DFT results

compound, symmetry, system, observed, functional, remark, result
Ga6Te2Se3S, P3m1, -, -, SevenNet-0+D3(BJ) (machine-learned potential), -, second-order elastic constant C44 8.14 GPa; ν_VRH 0.288
Mg2MnBr6, R-3, -, -, HLE17, -, magnetization M 0.6 μ_B/atom
Fe4CoPdNi2, I4/mmm, -, -, PET-OMat-S (machine-learned potential), without LO-TO splitting, highest-frequency Γ mode without LO–TO splitting 271 cm⁻¹
CoPtSi, P4/nmm, -, -, DFT-PBEsol, -, minimum optical phonon frequency ω_min at the Γ point (imaginary modes negative) 87.49 cm⁻¹
Mn4Pd8MgZnBi2, C2/m, -, -, DFT-r2SCAN, -, magnetization M 1.1 μ_B/atom
CaFeNiSi2, I-4m2, (001)-plane biaxial strain: -2%, -, DFT-r2SCAN, -, unit cell dimension a 3.807 Å; c-axis length 10.08 Å; volumetric mass density 4.790 g/cm³; mean distance to the closest neighbouring atom 2.400 Å; minimum first-shell distance around Si 2.251 Å; longest Si–X distance (X = first-shell neighbor) 2.640 Å
Hf2Cr3Si, P6_3/mmc, -, -, DFT-r2SCAN, -, theoretical E_gap 0.0 eV
CsTl2TaSe4, I-42m, -, -, GAM, without LO-TO splitting, highest-frequency Γ mode without LO–TO splitting 255 cm⁻¹
Ge4SeTe3, Pm, at a pressure of 6 GPa, -, DFT-HSE06, -, longest Ge–X distance (X = first-shell neighbor) 3.159 Å; relative volume variation -11.74 %
K2SnHfSe4, Imma, -, -, PET-OMat-S (machine-learned potential), -, formation enthalpy -1.1 eV/atom
CoFe, Pmma, -, CoFe (Pm-3m): saturation moment per atom 2.4 μB (nearly complete atomic order), DFT-r2SCAN, not the ground state, magnetization M 2.2 μ_B/atom
UGeSe, I4/mmm, +1% uniaxial strain parallel to [001], "unstrained UGeSe (UGeTe type, I4/mmm): a = 3.933, c = 16.966 Å (X-ray powder diffraction); unstrained UGeSe (tetragonal, P4/nmm): density 9.86 g/cm³ (calculated from X-ray lattice parameters)", DFT-PBEsol, -, unit cell dimension a 3.900 Å; c-axis length 16.21 Å; volumetric mass density 10.50 g/cm³; mean distance to the closest neighbouring atom 2.818 Å; minimum first-shell distance around Se 2.848 Å; longest Se–X distance (X = first-shell neighbor) 2.932 Å